DFT results

- tetragonal Al$_2$CoRh$_2$FeMn$_2$ (space group P$\bar{4}$m2): DFT (PBEsol) ΔE$_f$ -0.40 eV per atom
- monoclinic Al$_5$IrTi$_2$ (space group C2/m): TM ΔE$_f$ -0.41 eV per atom
- cubic Co$_7$Ti (space group Fm$\bar{3}$m), -2.25% biaxial strain in the (001) plane: vdW-DF2 D(E) averaged from about 0.2 eV below to about 0.2 eV above E$_F$ 1.407 states/eV per atom, spin polarisation in the vicinity of the Fermi level -23.39 %, maximum local spin moment 1.205 Bohr magnetons
- trigonal Bi$_2$In$_4$LiCs (space group P3m1): MACE-MPA-0 (machine-learned potential) cell volume per atom 34.6 Å³/atom
- rhombohedral double perovskite MnLa$_2$NiO$_6$: DFT (PBEsol) modulus of rigidity (Hill average) 61.10 GPa, VRH Young's modulus 165.2 GPa, stiffness matrix element C11 263.3 GPa, stiffness matrix element C12 161.3 GPa, stiffness matrix element C13 131.1 GPa, stiffness matrix element C33 297.9 GPa
- In3GaP2As2 (space group Cmm2): DFT (PBEsol) ΔE$_f$ -0.22 eV per atom
- monoclinic SnCs$_3$Sb$_3$ (space group Cm): r2SCAN meta-GGA cell volume per atom 45.5 Å³/atom
- rhombohedral Al$_3$Y$_4$N$_7$ (space group R3m): r2SCAN+rVV10 electron band mass 0.34 m0
- LaY2Al3O9 (space group Cm): DFT (PBEsol) cell volume per atom 12.0 Å³/atom
- B2 AlIr, -0.75% biaxial strain in the (111) plane: DFT (PBEsol) (remark: doubtful) ⟨v$_F$⟩ 4.112 10⁵ m/s
- monoclinic TiPbAs$_2$O$_8$ (space group C2/m), +1.5% biaxial strain in the (010) plane: LC-ωPBE calculated band-gap energy 9.35 eV
- AlIr2Cu21 (space group P2/m): PET-OMat-S (machine-learned potential) bulk modulus K 154 GPa